{"compound": "MgGe2VO6", "space_group": "R-3, rhombohedral", "system": "start: HSE06", "method": "spin-polarised G0W0@HSE06 (with r2SCAN+U's spin-orbit coupling added)", "fundamental gap from one-shot GW on top of HSE06 including spin–orbit effects [eV]": 3.25, "conduction band edge spin splitting (HSE06+G0W0 with SOC) [eV]": 0.00, "energy of the lowest unoccupied d state above the CBM (G0W0 on HSE06, with SOC) [eV]": 1.90}